crystal & symmetry & case & functional & remark & isotropic part of the ⁷⁵As hyperfine interaction [MHz] & ⁷⁵As anisotropic HFCC (A∥ − A$_{iso}$)/2 [MHz] \\
\hline
zinc-blende GaAs & F-43m & Mg on Ga's site next to interstitial H, charge -1, spin 1/2, about Cs symmetry, nucleus: As with 4 Ga at 2.44 to 2.46 Å, 5.73 Å from the atom with the most spin & HSE06 & this charge is never the stable one; not fully relaxed; the isotropic part lacks core polarization; in a test radical the isotropic part was over 25% off the all-electron value & 213 & 16.3 \\